Compound & Space group & System & Method & Remark & Result \\
\hline
tetragonal Pt$_{5}$Ni$_{4}$Cu & P4/mmm, No. 123 & - & r2SCAN-L & - & density of states N(E) averaged over approximately E$_{F}$ ± 0.4 eV 1.174 states/eV per atom; spin polarization ratio near the Fermi energy -39.00 %; maximum site-projected spin moment 0.798 μB \\
tetragonal Fr$_{2}$ZnF$_{4}$ & I4/mmm, No. 139 & - & TPSSh & - & calculated maximum gap around the Fermi energy 5.581 eV; calculated energy gap between occupied and unoccupied states 5.581 eV \\
tetragonal Zr$_{2}$Si & I4/mcm, No. 140 & - & BEEF-vdW & - & density of states N(E) averaged over approximately E$_{F}$ ± 0.4 eV 0.612 states/eV per atom \\
Hf4ZrS8Te2 & - & neutral Zr-on-Hf antisite (5-fold site) in a sheet, 30-atom cell & hybrid DFT (HSE06) & - & conduction band minimum below the vacuum level 4.84 eV \\
monoclinic CuSb & P2$_{1}$/m, No. 11 & - & DFT (PBEsol) & - & density of states N(E) averaged over approximately E$_{F}$ ± 0.4 eV 0.414 states/eV per atom \\
triclinic NaAuPbTe$_{2}$ & P$\bar{1}$, No. 2 & neutral interstitial Pb, 30-atom host supercell & hybrid DFT (HSE06) & - & calculated maximum gap around the Fermi energy 0.738 eV; calculated energy gap between occupied and unoccupied states 0.738 eV \\
Li3NbO4 & I-43m & - & DFT (r2SCAN) & - & ΔH$_{f}$ -2.63 eV/atom \\
rhombohedral Sc$_{6}$NbO$_{12}$ & R$\bar{3}$, No. 148 & neutral H at an interstitial site, 38-atom host supercell & hybrid DFT (HSE06) & - & density of states N(E) averaged over approximately E$_{F}$ ± 0.4 eV 0.388 states/eV per atom \\
tetragonal Hf$_{2}$Nb$_{2}$In & I4/mmm, No. 139 & Sn substitutional on In, 1 in every 5 substituted & r2SCAN+SOC & - & density of states N(E) averaged over approximately E$_{F}$ ± 0.4 eV 0.835 states/eV per atom \\
TaWCr2 & Fm-3m & - & MGGAC & - & calculated E$_{gap}$ 0.00 eV \\
Mg2Pb2SnS5 & R3m & (11-20) surface, 7.9 Å film & hybrid DFT (HSE06) & doubtful: the cells may differ in a second way, such as a distortion that only some of them made, so their differences needn't come from the stated change & surface energy per unit area 0.21 J/m2 \\
Pb2SeTe & C2/m & (010) surface, 17.8 Å film & BEEF-vdW & doubtful: it includes the strain energy of another functional's geometry & surface energy per unit area 0.30 J/m2 \\
tetragonal MgLa$_{2}$N$_{2}$ & I4/mmm, No. 139 & Fe substitutional on Mg, 1 in every 5 substituted & DFT (r2SCAN) & - & substitution energy 0.20 eV \\
MgPd2Cu & P4/mmm & - & BEEF-vdW & - & density of states N(E) averaged over approximately E$_{F}$ ± 0.4 eV 0.263 states/eV per atom \\
monoclinic K$_{2}$NaInP$_{2}$ & C2/c, No. 15 & neutral H at an interstitial site, 24-atom cell, μ$_{i}$ = μ$_{i}$(pure element) & DFT (r2SCAN) & doubtful: it includes the strain energy of another functional's geometry & defect formation enthalpy ΔH$_{f}$ 1.26 eV \\
TlSe-type In$_{0.5}$Ga$_{0.5}$Te & I4/mcm, No. 140 & Fe substitutional on Ga, 1 in every 8 substituted & optPBE-vdW & doubtful: the moment doesn't fit the electron count, so bands are partly filled on this k-mesh & total magnetic moment per cell 4.781 μB; maximum site-projected spin moment 3.314 μB \\